VMo4GeSi2 (space group C2/c) / DFT (PBEsol) / average DOS within approximately ±0.4 eV of the Fermi level: 0.593 states/eV per atom
Zr2PtPdAl2 (space group P-6m2) / r2SCAN meta-GGA / average DOS within approximately ±0.4 eV of the Fermi level: 0.606 states/eV per atom
PdAu₂Ag₅ (space group Pbam), point defect Ni_Ag (site 1 of 3), doped with 5% nickel / r2SCAN meta-GGA / average DOS within approximately ±0.4 eV of the Fermi level: 0.326 states/eV per atom
TiMo₃Te₈ (space group P-6m2), neutral point defect Va_Mo (site 2 of 2), 36-atom simulation cell / r2SCAN+rVV10 / average DOS within approximately ±0.4 eV of the Fermi level: 0.501 states/eV per atom
ScCoP (space group Pnma) / r2SCAN meta-GGA / average DOS within approximately ±0.4 eV of the Fermi level: 0.660 states/eV per atom
Ca₂RuPt₃Si₄ (space group P-4m2), neutral point defect Pt_Si (site 2 of 3), 30-atom simulation cell / DFT (PBEsol) / average DOS within approximately ±0.4 eV of the Fermi level: 0.401 states/eV per atom
CaSn₄Se₆ (space group Cmm2) / MS-PBEl / average DOS within approximately ±0.4 eV of the Fermi level: 0.385 states/eV per atom
inverse Heusler Mn₂CoGe (space group F-43m), point defect In_Ge, 1/8 substitution / r2SCAN meta-GGA (remark: doubtful: the run may have ended in a false, metastable or unconverged electronic or spin state) / average DOS within approximately ±0.4 eV of the Fermi level: 0.457 states/eV per atom / spin polarisation in the vicinity of the Fermi level: -18.95 % / net μ_spin per cell: 70.96 μ_B / maximum atom-resolved spin moment: 3.834 μ_B
HfPt₉Sn₂ (space group P4/mmm), neutral point defect Va_Pt (site 2 of 4), 24-atom simulation cell / r2SCAN meta-GGA (remark: doubtful: the average over energy may be far from the value at the Fermi level itself, and can even change the other way) / average DOS within approximately ±0.4 eV of the Fermi level: 0.312 states/eV per atom
Mg₂NiAg (space group P4/mmm) / r2SCAN+SOC / average DOS within approximately ±0.4 eV of the Fermi level: 0.402 states/eV per atom
Z-phase NbCrN / HSE12s / average DOS within approximately ±0.4 eV of the Fermi level: 0.295 states/eV per atom
Ba₄HfRu₃O₁₂ (space group R-3m) / DFT (PBEsol) / average DOS within approximately ±0.4 eV of the Fermi level: 0.444 states/eV per atom / spin polarisation in the vicinity of the Fermi level: -22.37 % / maximum atom-resolved spin moment: 0.878 μ_B
HfNb2C2 (space group C2/m), Zr substituting for Hf, 1 in 7 / r2SCAN+SOC / average DOS within approximately ±0.4 eV of the Fermi level: 0.313 states/eV per atom
Sn2SeSTe2 (space group Pm) / r2SCAN meta-GGA / average DOS within approximately ±0.4 eV of the Fermi level: 0.239 states/eV per atom
TiTa₃Mo₄ (space group P4/mmm) / BEEF-vdW / average DOS within approximately ±0.4 eV of the Fermi level: 1.060 states/eV per atom
theta-CuGa₂, point defect Ni_Cu, 1/8 substitution / DFT (PBEsol) / average DOS within approximately ±0.4 eV of the Fermi level: 0.272 states/eV per atom